{"formula": "trigonal WMo₃S₇Te", "sg": "P3m1", "case": "+2% biaxial strain in the (0001) plane", "xc": "HSE06@PBE", "computed Eg (direct) [eV]": 1.472}
{"formula": "orthorhombic TiPtSi", "sg": "Pnma", "xc": "PBEsol", "average volume per atom [Å3/atom]": 15}
{"formula": "rhombohedral B₇N₄P₃", "sg": "R3m", "case": "+1.5% biaxial strain in the (0001) plane", "xc": "PBEsol", "εzz (z normal to the (0001) plane) [%]": -0.460}
{"formula": "trirutile lithium hexafluorotitanate", "case": "-1.5% biaxial strain in the (001) plane", "xc": "PBEsol", "cell length a [Å]": 4.572, "unit cell dimension c [Å]": 8.995, "mass per unit volume [g/cm³]": 3.104, "nearest-neighbor distance averaged over all atoms [Å]": 1.893, "minimum first-shell distance around Ti [Å]": 1.870, "longest Ti–neighbour distance in the first coordination sphere [Å]": 1.872, "expt.": "unstrained Li2TiF6 (trirutile, P42/mnm): a = 4.63 Å"}
{"formula": "tetragonal Nb₂O₅ (niobium pentoxide)", "sg": "I4/mmm", "case": "at 7.5 GPa", "xc": "PBEsol", "cell length a [Å]": 5.190, "unit cell dimension c [Å]": 9.268, "mass per unit volume [g/cm³]": 3.536, "nearest-neighbor distance averaged over all atoms [Å]": 1.873, "Nb-site bond length averaged over the 5 nearest neighbours [Å]": 1.885, "expt.": "Nb2O5 (phase not stated) at ambient pressure: density = 4.47 g/cm³ (given as specific gravity)"}
{"formula": "CsCl-type ZrRu", "xc": "PBEsol", "computed band gap [eV]": 0.0}
{"formula": "hcp Ta", "sg": "P63/mmc", "xc": "PBE", "frequency of the lowest Γ-point optical mode (negative values denote imaginary frequencies) [1/cm]": -66.85}
{"formula": "orthorhombic IrPt₇", "sg": "Cmmm", "case": "-0.5% biaxial strain in the (001) plane", "xc": "PBE", "computed band gap [eV]": 0.0}
{"formula": "Tl8WSSe6", "sg": "P3m1", "xc": "rVV10", "mass per unit volume [g/cm³]": 7.768, "nearest-neighbor distance averaged over all atoms [Å]": 2.772, "cell length a [Å]": 4.126, "unit cell dimension c [Å]": 33.70, "average distance from the Tl site to the atoms in its nearest-neighbour shell [Å]": 2.910}
{"formula": "rhombohedral Li₁₆TaNbP₈O", "sg": "R3", "case": "+1.5% biaxial strain in the (0001) plane", "xc": "PET-OMat-S (machine-learned potential)", "average volume per atom [Å3/atom]": 16}
{"formula": "rock salt sodium iodide", "xc": "HSE06@PBE", "computed Eg (direct) [eV]": 4.639, "expt.": "band gap = 5.8 eV"}
{"formula": "hexagonal AuAg₂In", "sg": "P6̄m2", "xc": "PBE", "remark": "doubtful", "average vF [10⁵ m/s]": 11.10}
{"formula": "monoclinic RuCuAl₄", "sg": "P2₁/m", "xc": "WC", "DOS within ~0.4 eV of EF [states/eV per atom]": 0.408}
{"formula": "Ni3Al4", "sg": "C2/m", "case": "+1% uniaxial strain along [001]", "xc": "PW91", "DOS within ~0.2 eV of EF [states/eV per atom]": 0.500}
{"formula": "K3MoI6", "sg": "Fm-3m", "case": "on the lattice of K3MoBr6", "xc": "PBE", "mh* (harmonic average over directions) [m₀]": 1.590, "maximum site-projected spin moment [Bohr magnetons]": 2.085}
{"formula": "tetragonal AgIn₂Sn₂", "sg": "I4/mmm", "case": "-1% uniaxial strain along [110]", "xc": "LDA", "average volume per atom [Å3/atom]": 23}